{"compound": "Hf2TiCrN4", "space_group": "P2/m", "method": "r²SCAN+rVV10", "net magnetization [μ_B/atom]": 0.24}
{"compound": "AgAlO2", "space_group": "R3m", "system": "at 1.5 GPa", "method": "GGA-PBE", "electron effective mass [m0]": 0.32}
{"compound": "KLaPdO3", "space_group": "C2/m", "system": "(010) biaxial strain, ε = +0.8%", "method": "GGA-PBE", "remark": "doubtful", "electron effective mass [m0]": 0.45}
{"compound": "Ni3Al", "space_group": "Fm-3m", "method": "GGA-PBE", "remark": "doubtful", "DOS within ~0.2 eV of EF [states/eV per atom]": 0.748}